Calculated properties

G0W0@ωB97X-D3(BJ)//ωB97X-D3(BJ) run on gaseous B(OH), name: hydroxoboron finished: ionisation energy of occupied level 1, counted from the highest, degenerate levels grouped = 9.9 eV, ionisation energy of occupied level 2, counted from the highest, degenerate levels grouped = 15.2 eV, ionisation energy of occupied level 3, counted from the highest, degenerate levels grouped = 16.2 eV
r2SCAN ΔSCF on r2SCAN+rVV10 geometries run on hydroxylated hexagonal La2O3(0001), with 10.0 OH per nm², C atom (in C5H7O2; bonded to H and 2 C) of reacted acetylacetone (enol) (split into C5H7O2 (on La) and H (on O)), coverage 0.83 per nm² (remark: not checked against measurements; one of several forms of this termination; the surface is metastable, as it has a lower form; other products may be lower; a little less sure, as it converged slowly) finished: C 1s binding energy shift relative to C bonded to H and 2 C in gas-phase acetylacetone = -1.99 eV, final-state (screening) part of the C 1s shift (relative to C bonded to H and 2 C in gaseous Hacac) = -1.22 eV
optB88-vdW//rev-vdW-DF2 run on the reaction HfHNF* → HfHF* + N* on Hf/N-terminated HfN(100) (remark: the same calculation in rev-vdW-DF2 missed its lab check) finished: barrier height from the adsorbed reactant to the transition state = 3.04 eV
RPBE at r2SCAN's lattice run on GaAs (gallium arsenide), H_i–V_As center, q = 0, point group Cs (remark: the cell may be too small) finished: length of the H–Ga bond at the defect center in a supercell of 64 lattice sites with single-k-point sampling = 1.576 Å
HSE06 + one-dimensional multiphonon theory run on monoclinic hafnium oxide (space group P21/c, no. 14), V_O–Ca_Hf center, 3-fold Hf-coordinated O site, mean distance 2.08 Å, total magnetic moment 0 μB for q = 0 and 1 μB for q = -1, metastable configuration for q = -1 (remark: such values missed their lab check badly, and real capture can be far faster) finished: electron capture cross section by direct multiphonon emission at 300 K for the defect in charge state 0 = 1e-14 cm², electron capture cross section by direct multiphonon emission at 150 K for the defect in charge state 0 = 1.7e-14 cm², electron capture cross section by direct multiphonon emission at 450 K for the defect in charge state 0 = 7.3e-15 cm², electron capture coefficient Cn at 300 K by direct multiphonon capture, initial charge state 0 = 9.7e-08 cm³/s, local Arrhenius activation energy of the electron-capture cross-section σn at about 300 K, trap charge 0 before capture = -0.02 eV
HSE06 on r2SCAN geometries run on As-doped ZnTe (F-43m, 6.25% of Te sites substituted, 1.1×10²¹ cm⁻³), neutral dopants in a periodic supercell, lattice constants fixed at the undoped r2SCAN+rVV10 values, without SOC (remark: not checked against measurements) finished: free-hole count per dopant = 1, calculated energy gap of the pure host crystal = 2.283 eV
r2SCAN+rVV10 run on amorphous AlOF model, ligand transfer F* + SiCl(CH3)3 → Cl* + SiF(CH3)3, which hands Cl to a top Al atom (originally bonded to 4 F and 2 O), cell area 1.39 nm² (remark: one site of one small amorphous model; the starting site has a lower form) finished: Cl-Al separation at the saddle point (bond formed in the reaction) = 2.68 Å, Si-F separation at the saddle point (bond formed in the reaction) = 2.12 Å, interatomic Si-Cl distance in the activated complex (bond cleaved by the reaction) = 2.45 Å, interatomic F-Al distance in the activated complex (bond cleaved by the reaction) = 3.51 Å, lower limit of the imaginary vibrational frequency at the transition state = 144 cm⁻¹
optB88-vdW//rev-vdW-DF2 run on Si3H8(ads) → SiH3SiH2(ads) + SiH3(ads) on Si-terminated TiSi2(111) (C54 phase) precovered with 3.7×10¹⁴ N(CH3)2 per cm², A = 1.36 nm² (remark: the same calculation in rev-vdW-DF2 missed its lab check on clean surfaces' barriers; the layer rearranges into a higher form than its reference, and a lower one may exist; a lower path, on which other bonds change too, may exist; it binds differently on the clean surface) finished: ΔETS relative to the clean surface (gas-phase reference for both) = 1.18 eV
HSE06 on r2SCAN geometries run on amorphous 2:1:3 indium-gallium-zinc oxide, O atom (bonded to 2 In, 1 Ga and 1 Zn; 2.83 Å from the defect) at interstitial H (charge +1; as a hydroxyl; nearest metals Ga at 2.5 Å, In at 2.5 Å, Ga at 2.8 Å, Zn at 2.9 Å and In at 2.9 Å) (remark: such values missed their lab check; a learned potential made the glass; the sign means little, as η is near 1) finished: ¹⁷O C_Q = 2.94 MHz
r2SCAN+rVV10//rev-vdW-DF2 run on Al(CH3CH(CH2)CH3)Cp* → Al(CH3CH(CH2)CH3)* + Cp* on Al/Ru-terminated RuAl(110) (* = adsorbed) (remark: the same calculation in rev-vdW-DF2 missed its lab check; an adsorbate's ring lies on the surface, and has nearly left its metal; the slab's lower magnetic state isn't used) finished: barrier height from the adsorbed reactant to the transition state = 0.14 eV
HSE06 ΔSCF on r2SCAN geometries run on GaN (gallium nitride), Li_i–Li_Ga center, charge -1, atom: Li with 4 N at 1.85 to 2.23 Å and 1 Li at 1.92 Å, part of the defect (remark: such values missed their lab check, which had only other elements) finished: Li 1s core-level binding energy shift relative to substitutional Li on the Ga site in charge state -2 = 1.12 eV
PBE0-D3(BJ) on r2SCAN+rVV10 geometries run on low-density a-SiO2, reaction Si-O + H2 → Si-H + H-O of one molecule with one Si-O bond, one bond selected for low ETS, r = 1.62 Å, CN(attacked Si) = 4 O, CN(leaving O) = 2 Si, θ(Si–O–Si) = 129° (remark: the same calculation in r2SCAN+rVV10 missed its lab check on reaction energies; the glass is a bond-switching model) finished: ΔE_rxn (vs. free molecule + empty glass, negative = favourable) = 1.32 eV
RPBE on r2SCAN+rVV10 geometries run on one Nb atom on free-standing monolayer 1H-MoSe2 with O in place of one Se of the upper face (remark: not checked against measurements; the highest hop lies on one face, not in the crossing; assumes that the spin changes freely; at its deepest site the atom has taken the place of one Mo, which it pushed off; a lower state that displaces an atom of the sheet isn't counted) finished: out-of-plane migration barrier through the layer, starting at the deepest site = 1.72 eV
B3LYP-D4/C-PCM run on intermediate in the aqueous cleavage of the Si-Si bond of SiH(OH)-Si on an edge of a ten-atom cage cut from silicon and capped with H, as on a (100) face (a cluster model of silicon) by water (helped by NH3), 3 further explicit waters, etchant at 1 mol/L, direct path with no adduct; at this point: with the bond broken and a new group on the center finished: length of the Si–Si bond to the leaving group = 4.150 Å
DFT (PBEsol) run on Nb substituting for Al at the Σ5 (310)[001] symmetric tilt grain boundary in RhAl with the CsCl structure, solute concentration at the boundary of 1 atom/0.84 nm² (remark: not checked against measurements) finished: impurity segregation energy at the most favourable site with respect to a substitutional lattice site in bulk RhAl (negative = exothermic) = -1.04 eV
HSE06 ΔSCF on r2SCAN geometries run on zinc-blende GaSb (space group F-43m), Be on Ga's site, charge -1, atom: Sb with 1 Be at 2.48 Å and 3 Ga at 2.65 Å, 2.5 Å from the defect (remark: such values missed their lab check, which had only other elements; one k-point can split like atoms by about 0.3 eV) finished: Sb 3d core-level shift relative to the perfect crystal = -0.37 eV
r2SCAN+rVV10 run on free-standing wz-AlN(10-10) (bulk space group P6_3mc, thickness of 6 cation layers), 3×2 cell, bare, 1 Lu_Al per 92 Å² cell, dopants in the outermost cation layer (remark: not checked against measurements) finished: average change in bond vectors upon doping, cation layer 1 counted from the surface near the dopants = 0.09 Å, average change in bond vectors upon doping, cation layer 2 counted from the surface near the dopants = 0.02 Å, average change in bond vectors upon doping, cation layer 3 counted from the surface near the dopants = 0.00 Å, average change in bond vectors upon doping, cation layer 4 counted from the surface near the dopants = 0.00 Å, average change in bond vectors upon doping, cation layer 5 counted from the surface near the dopants = 0.00 Å, average change in bond vectors upon doping, cation layer 6 counted from the surface near the dopants = 0.00 Å
ωB97M-V//ωB97X-D3(BJ) run on the gas-phase insertion TiCl4 + SiHCl → Ti(SiHCl2)Cl3 (remark: this method missed its lab check on transition metals' reaction enthalpies) finished: ΔHr(T = 298 K) = -127.4 kJ mol⁻¹, reaction Gibbs free energy (T = 100 °C, p = 1 bar) = -70.1 kJ mol⁻¹, reaction Gibbs free energy (T = 200 °C, p = 1 bar) = -53.2 kJ mol⁻¹, reaction Gibbs free energy (T = 300 °C, p = 1 bar) = -36.3 kJ mol⁻¹, reaction Gibbs free energy (T = 400 °C, p = 1 bar) = -19.3 kJ mol⁻¹
DFT (PBEsol) run on monoclinic P21/c Hf0.75Zr0.25O2 doped with 3.12% Si on the cation sites, zero stress, one Hf23Zr8SiO64 special quasirandom structure (SQS) (remark: not checked against measurements) finished: smallest of the three pseudocubic lattice parameters = 5.093 Å, intermediate pseudocubic lattice constant = 5.156 Å, max(apc, bpc, cpc) = 5.295 Å
ωB97M-V//r2SCAN+rVV10 run on 4H-SiC(000-1), with one H on each top C atom, etch step (*Si)2CH2 → the surface without it + CH2(g) (CH2 leaving; once the site has reacted with 1 H2), 0.98 nm² cell (remark: r2SCAN+rVV10 missed its lab check on barriers; a spin crossing wasn't calculated; no saddle was found; on the hexagonally stacked one of this polytype's two terraces) finished: reaction barrier = 4.99 eV
DD-PBE0 on HSE06 geometries run on ZnO (zinc oxide), Pd_Zn center, charge -1, spin 1/2, about Cs symmetry, nucleus: O with 4 Zn at 1.98 to 1.99 Å, 3.09 Å from the atom with the most spin finished: isotropic hyperfine parameter a for ¹⁷O = -22.2 MHz, A_dip(¹⁷O) (A∥ = A_iso + 2A_dip) = -3.25 MHz, ¹⁷O quadrupolar coupling constant CQ = 0.53 MHz, N↑ − N↓ in the atom's Voronoi cell = 0.023 electrons
r2SCAN+rVV10//rev-vdW-DF2 run on IrCl3* dissociation to IrCl2* + Cl* on Si/Ir(111) with 7.8 Si atoms/nm², A = 1.03 nm² (remark: the same calculation in rev-vdW-DF2 missed its lab check on clean surfaces' barriers; the surface itself rearranges; the clean surface's value is doubtful) finished: ΔETS relative to the clean surface (gas-phase reference for both) = -0.65 eV
optB88-vdW//rev-vdW-DF2 run on CH2OH on C6H6-precovered Mo(321) (1.2 C6H6/nm²), A = 1.67 nm² (remark: the same calculation in rev-vdW-DF2 missed its lab check on clean surfaces) finished: E_form (ref. CH4(g), H2O(g), H2(g)) = 0.36 eV
ωB97M-V//ωB97X-D3(BJ) run on IrCl(CO)2 + N2O → IrOCl(CO)2 + N2 (O transfer, gas phase) (remark: this method missed its lab check on activation energies; strong spin-orbit coupling is left out; a far lower saddle may exist) finished: activation enthalpy ΔH‡ at 298 K for the triplet pathway from isolated reactants = 170.9 kJ mol⁻¹
r2SCAN+rVV10 run on organosilicate glass (SiCOH) with CH2 as a quarter of its bridges (modelled as Si32C16O48H32), reaction Si-O + H2S → Si-SH + H-O of one molecule with one Si-O bond, at one 1.62 Å bond picked as typical, with the attacked Si bonded to 3 O and 1 C, and the leaving O to 2 Si at an angle of 133° to the bond, with the molecule beside it, before it reacts (remark: the glass is a bond-switching model) finished: QTAIM charge of the attacked Si center = 3.15 e, q_Bader(leaving O) = -1.64 e, Bader effective charge of the S atom originating from the molecule = 0.04 e, net atomic charge of the transferred H from Bader analysis = -0.01 e
optB86b-vdW on r2SCAN geometries run on TaN (space group P-62m), Y on Ta's site, the lowest of the inequivalent sites (remark: not checked against measurements; may not be converged with the cell's size) finished: heat of solution of yttrium (references: bulk Y and bulk Ta) = -0.63 eV
r2SCAN+rVV10 run on bare β-Si3N4(0001), C atom (in C3H7O; bonded to 3 H and C; C-C 1.51 Å) of reacted iPrOH (split into C3H7O (on Si) and H (on N)), coverage 0.67 per nm² (remark: the surface is metastable, as it has a lower form; other products may be lower) finished: bond distance R(C–H) = 1.09 Å, height above the topmost non-hydrogen atom of the adsorbate-free surface = 2.4 Å
hybrid DFT (HSE06) run on rhombohedral lanthanum aluminate (space group R-3c, no. 167), Mg_Al–F_O center, minimum-energy configuration at every charge state (remark: rough, as the host's stress is far from linear; not checked against measurements) finished: formation energy change ΔE_form of the defect in charge state 0 for a -1.5% hydrostatic change in cell volume = 131 meV, formation energy change ΔE_form of the defect in charge state 0 for a +1.5% hydrostatic change in cell volume = -132 meV, strain-induced shift in formation energy under +2% in-plane biaxial strain on (001), charge state q = 0 = -314 meV, change in defect formation energy at -1% strain under uniaxial stress along [100] for charge state 0, most favorable orientation = 16 meV, change in defect formation energy at +1% strain under uniaxial stress along [100] for charge state 0, most favorable orientation = -48 meV
RPBE run on single Zn atom adsorbed on Ni(100) (remark: the same calculation in r2SCAN+rVV10 missed its lab check on barriers) finished: hopping diffusion barrier E_hop along the lowest-barrier direction = 0.381 eV
hybrid DFT (HSE06) run on a-Al2O3-coated a-InGaZnO4, Ga atom (bonded to 5 O at 1.81 to 2.21 Å; 3.7 Å from the defect's centre; 0.9 Å into the amorphous InGaZnO4 from the interface) at C on O's site with added H (charge +7; 4.6 Å into the amorphous InGaZnO4 from the interface) in a stack (remark: one small model of the interface; includes a wider rearrangement of the stack; an unsure alignment; atoms move off their sites) finished: net charge on Ga from ground-state IAO population analysis = 1.20 e
DFT (r2SCAN) run on amorphous 5:1:3 indium-gallium-zinc oxide, O atom (bonded to 3 In at 2.05 to 2.26 Å), non-defective cell, melt-quench realization 5 (remark: such values missed their lab check; a learned potential made the glass) finished: ¹⁷O C_Q = 4.77 MHz, asymmetry parameter of the nuclear quadrupole interaction = 0.78
DFT (r2SCAN) run on amorphous indium-gallium oxide (1:1 In:Ga), Ga atom (bonded to 5 O; to 4 O without the defect; 3.98 Å from the defect) at an O vacancy (charge +2; the missing O was bonded to 1 In and 2 Ga; nearest metals In at 2.2 Å, Ga at 2.4 Å, Ga at 2.8 Å, In at 2.9 Å and In at 3.4 Å) (remark: such values missed their lab check; a learned potential made the glass; includes a lasting rearrangement of the glass) finished: C_Q(⁷¹Ga) = -19.2 MHz, asymmetry parameter of the nuclear quadrupole interaction = 0.79